## Fd-3m HfW2(110) on F-43m GaN(110)
r²SCAN+rVV10 results
remark: this method failed a lab check: work of separation
W_sep: 3.86 J/m²

## P21/c La2Si2O7(001) on Pnma LaAsTe(100)
r²SCAN+rVV10 results
W_sep: 1.03 J/m²
shortest distance across the interface: 2.36 Å
interface dipole potential step ΔV: 1.49 eV

## Cu2GeS3(010) grown on BaNb2O6(010)
r²SCAN+rVV10 results
W_sep: 0.769 J/m²
shortest distance across the interface: 1.84 Å
interface dipole potential step ΔV: 1.49 eV

## InGaP2(100) [zincblende (110)] grown on CaSe(100)
r²SCAN+rVV10 results
W_sep: 0.398 J/m²
shortest distance across the interface: 2.98 Å
interface dipole potential step ΔV: 0.871 eV

## Ru(0001) on HfO2(110) (polar orthorhombic hafnia structure)
r²SCAN+rVV10 results
remark: this method failed a lab check: a work of adhesion's change between two substrates
W_sep: 1.99 J/m²
work of adhesion (limited to the metal's work of cohesion): 1.99 J/m²
contact angle θ: 113 deg

## Im-3m K(111) on R-3m RbLaO2(0001), fit 2
r²SCAN+rVV10 results
remark: this method failed a lab check: work of separation
W_sep: 0.575 J/m²

## YB6(111) grown on Zr(0001)
r²SCAN+rVV10 results
W_sep: 3.38 J/m²
shortest distance across the interface: 2.29 Å
contact potential difference Φ(YB6) − Φ(Zr): 0.0314 eV

## Fm-3m Al(111) on Fm-3m HfB12(110), fit 2
r²SCAN+rVV10 results
W_sep: 2.56 J/m²
shortest distance across the interface: 2.20 Å
contact potential difference Φ(Al) − Φ(HfB12): -0.315 eV

## GaSb(110) grown on BaZrO3(110), fit 4
r²SCAN+rVV10 results
W_sep: 0.707 J/m²
shortest distance across the interface: 1.90 Å
interface dipole potential step ΔV: 1.47 eV

## In(101) grown on Ta2N(0001)
r²SCAN+rVV10 results
W_sep: 2.90 J/m²
shortest distance across the interface: 2.91 Å
contact potential difference Φ(In) − Φ(Ta2N): -0.935 eV

## AlSb(100) grown on Ge(100)
r²SCAN+rVV10 results
W_sep: 1.34 J/m²
shortest distance across the interface: 2.44 Å
interface dipole potential step ΔV: 0.0793 eV

## WC(10-10) grown on Si3Ge(210) [diamond structure (310)]
r²SCAN+rVV10 results
remark: this method failed a lab check: work of separation
W_sep: 2.74 J/m²

## SrCeN2(10-14) grown on AlN(11-20)
r²SCAN+rVV10 results
W_sep: 2.80 J/m²
shortest distance across the interface: 1.97 Å
interface dipole potential step ΔV: -3.20 eV

## F-43m ZnTe(110) on I-42d CuInS2(101)
r²SCAN+rVV10 results
W_sep: 0.623 J/m²
shortest distance across the interface: 2.32 Å
interface dipole potential step ΔV: -0.367 eV

## TiSi2(021) (Cmcm) grown on TiN(100)
r²SCAN+rVV10 results
W_sep: 1.50 J/m²
shortest distance across the interface: 1.89 Å
contact potential difference Φ(TiSi2) − Φ(TiN): 2.03 eV

## Pn-3m SiC2N4(100) on P63mc CuI(10-10)
r²SCAN+rVV10 results
W_sep: 0.225 J/m²
shortest distance across the interface: 1.87 Å
interface dipole potential step ΔV: 1.10 eV